Calculated properties

With DFT (PBEsol), we obtain for the (110) surface of BaSrAgBi in F-43m (11.5 Å film) an ionisation energy of 2.90 eV.

Calculations on the BaMgS2(001) surface in No. 59 (9.4 Å thick layer) with WC yield an ionisation energy of 4.39 eV.

With vdW-DF3-opt1, we obtain for a sheet of Hf3Zr2Se10 in C2/m (2 layers) an ionisation energy of 5.72 eV.

Calculations on the SnGe5(010) surface in No. 11 (film thickness: 4.1 Å, termination: H) with vdW-DF-cx yield an ionisation energy of 4.86 eV.

With LAK, we obtain for a sheet of ScOI in C2/m (1 layer) an ionisation energy of 5.98 eV.

Calculations on the Sr2CaBN3(110) surface in No. 123 (7.8 Å thick layer) with rev-vdW-DF2 yield an ionisation energy of 3.00 eV.

Calculations on the SnGe2Se2Te(010) surface in No. 36 (9.1 Å thick layer) with N12-SX yield an ionisation energy of 4.54 eV.

Calculations on the NaHF2(001) surface in No. 58 (6.9 Å thick layer) with DFT (PBEsol) yield an ionisation energy of 8.29 eV.